Calculations on triclinic Ca2Mn(AsO4)2·2H2O (space group P-1) with r2SCAN+U yield a distance between the nearest hydrogen and oxygen atoms of 0.99 Å, a distance between the nearest arsenic and oxygen atoms of 1.67 Å, a distance between the nearest manganese and oxygen atoms of 2.12 Å and a distance between the nearest calcium and oxygen atoms of 2.33 Å.